[optB88-vdW] 24H-CdI2 (space group P3m1, #156), freestanding sheet, N = 4 layers: valence band maximum below the vacuum level = 6.49 eV
[SCAN] InGaSeTe (space group R3m), sheet, 1 layer (remark: doubtful): valence band maximum below the vacuum level = 5.33 eV
[PBE] SnGeSSe (space group R3m), (11-20) surface, 8.0 Å film: valence band maximum below the vacuum level = 4.59 eV
[PBE] WTeMoO9 (space group Amm2): conduction-band effective mass = 0.34 mₑ
[PBEsol] moganite (SiO2) (space group C2/c), (001) surface, 10.3 Å film: valence band maximum below the vacuum level = 6.73 eV; vs experiment: SiO2 (amorphous): ionisation energy 9.4 eV
[vdW-DF-C09] NbMoS4 (space group Cm, #8) (remark: doubtful: it includes the strain energy of another functional's geometry): formation enthalpy = -1.23 eV per atom
[SevenNet-l3i5 (machine-learned potential)] HgZnSe2O8 (space group Pm, #6): formation enthalpy = -0.67 eV per atom
[SCAN] Zn3CdO4 (space group P-43m, #215): hole conductivity effective mass (directional harmonic mean) = 0.371 mₑ
[PBE] HfTiCu2Ge2(100) surface (space group I4mm, #107), 7.4 Å thick film: vacuum work function = 4.33 eV
[r2SCAN] Ti3Cu2Al(010) surface (space group Pmmn, #59), 12.5 Å thick film (remark: doubtful: it includes the strain energy of another functional's geometry): surface energy = 2.18 J m⁻²
[HSE06] graphite (C) (space group P6_3/mmc, #194), V_C^{0} (site 2 of 2), +3% biaxial strain in the (0001) plane, 48-atom supercell (remark: doubtful: the moment doesn't fit the electron count, so bands are partly filled on this k-mesh): calculated energy gap between occupied and unoccupied states = 0.000 eV, total magnetic moment per cell = 2.5 Bohr magnetons, largest on-site spin moment = 0.285 Bohr magnetons
[PBE] SnSiO4 (space group C2): mean atomic volume = 19.5 Å³ per atom
[r2SCAN] B2 LiAg(110) surface, 11.2 Å thick film (remark: doubtful: it includes the strain energy of another functional's geometry): surface energy = 0.69 J m⁻²
[HSE06] Ge2Sb2Te5 (space group Cm), (010) surface, 12.2 Å film: calculated E_g = 0.78 eV; vs experiment: bulk Ge2Sb2Te5 (amorphous): optical gap 0.7 eV (optical absorption)
[BLYP] WC-type NbN(11-20) surface, 8.8 Å thick film: DOS within ~0.2 eV of E_F = 0.556 states/eV per atom
[PBEsol+D3] MgZnO2(11-20) surface (space group P3m1, #156), 9.9 Å thick film (remark: doubtful: it includes the strain energy of another functional's geometry): surface energy = 1.62 J m⁻²